{"compound": "PbRh10Sn", "space_group": "Cmmm", "system": "m/n superlattice, m = 1, n = 1", "method": "r2SCAN", "heat of formation [eV per atom]": -0.05}
{"compound": "Ag3Pt2Ti3", "space_group": "R-3m", "system": "m/n superlattice, m = 1, n = 1", "method": "r2SCAN", "heat of formation [eV per atom]": -0.21}
{"compound": "BaGe2", "space_group": "P-3m1", "method": "PBEsol", "heat of formation [eV per atom]": -0.56}
{"compound": "Hg2Cd2S2TeSe", "space_group": "R3m", "system": "2 + 2 superlattice", "method": "PBEsol+D3(BJ)", "remark": "doubtful: it includes the strain energy of another functional's geometry", "heat of formation [eV per atom]": -0.32}
{"compound": "BaGaPd2", "space_group": "R-3m", "method": "optPBE-vdW", "remark": "doubtful: it includes the strain energy of another functional's geometry", "heat of formation [eV per atom]": -0.69}
{"compound": "Cu5MoRhTa", "space_group": "Amm2", "system": "m/n superlattice, m = 1, n = 1", "method": "HSE06", "remark": "doubtful: it includes the strain energy of another functional's geometry", "heat of formation [eV per atom]": 0.21}
{"compound": "NbTaV4", "space_group": "F-43m", "method": "revTPSS", "remark": "doubtful: it includes the strain energy of another functional's geometry", "heat of formation [eV per atom]": -0.07}
{"compound": "CrV4", "space_group": "R-3m", "method": "PBEsol", "heat of formation [eV per atom]": -0.04}
{"compound": "Ba4ZnCd", "space_group": "P4/nmm", "system": "2 + 2 superlattice", "method": "PET-OMAD-S (machine-learned potential)", "heat of formation [eV per atom]": -0.14}
{"compound": "CrMoO4", "space_group": "R3m", "system": "m/n superlattice, m = 1, n = 1", "method": "MS0", "remark": "doubtful: it includes the strain energy of another functional's geometry", "heat of formation [eV per atom]": -1.75}
{"compound": "niobium diboride", "space_group": "R-3m", "method": "PBEsol", "heat of formation [eV per atom]": -0.69, "measured": "NbB2 (hexagonal, P6/mmm): formation enthalpy = -246.9 kJ/mol"}
{"compound": "Au6CuPdIn2", "space_group": "P3m1", "system": "1 + 1 superlattice", "method": "PBEsol", "heat of formation [eV per atom]": -0.03}
{"compound": "CuAl2-type Ta2Ni", "space_group": "I4/mcm", "method": "PBEsol", "heat of formation [eV per atom]": -0.24}
{"compound": "CdMgNSc", "space_group": "P2/c", "system": "m/n superlattice, m = 2, n = 2", "method": "PET-MAD-S 1.6 (machine-learned potential)", "heat of formation [eV per atom]": -0.07}
{"compound": "SbTi2", "space_group": "P6_3/mmc", "method": "SevenNet-0 (machine-learned potential)", "heat of formation [eV per atom]": -0.49}
{"compound": "Cu6InSn", "space_group": "P-6m2", "system": "1 + 1 superlattice", "method": "r2SCAN", "heat of formation [eV per atom]": 0.00}
{"compound": "CaCu2Ge2LaSi2", "space_group": "Amm2", "system": "m/n superlattice, m = 1, n = 1", "method": "HSE06", "heat of formation [eV per atom]": -0.51}
{"compound": "Cs2NiRhS4", "space_group": "P2/m", "system": "m/n superlattice, m = 1, n = 1", "method": "WC", "remark": "doubtful: it includes the strain energy of another functional's geometry", "heat of formation [eV per atom]": -0.64}
{"compound": "HgCdSe2", "space_group": "I-42d", "method": "optB88-vdW", "remark": "doubtful: it includes the strain energy of another functional's geometry", "heat of formation [eV per atom]": -0.35}
{"compound": "S3Se3Ta2Te2", "space_group": "C2", "system": "m/n superlattice, m = 2, n = 2", "method": "r2SCAN", "remark": "doubtful: it includes the strain energy of another functional's geometry", "heat of formation [eV per atom]": -0.51}
{"compound": "TiNbMoCu", "space_group": "Pmmm", "system": "1 + 1 superlattice", "method": "r2SCAN", "heat of formation [eV per atom]": -0.07}
{"compound": "Hf4Rh2Ti3Zr3", "space_group": "R-3m", "system": "m/n superlattice, m = 1, n = 1", "method": "r2SCAN", "heat of formation [eV per atom]": -0.27}
{"compound": "GeS4Si", "space_group": "P-3m1", "system": "m/n superlattice, m = 2, n = 2", "method": "LDA", "heat of formation [eV per atom]": -0.55}
{"compound": "Mo3S2Se4Te2W", "space_group": "Pm", "system": "m/n superlattice, m = 2, n = 2", "method": "MACE-MPA-0+D3(BJ) (machine-learned potential)", "heat of formation [eV per atom]": -0.60}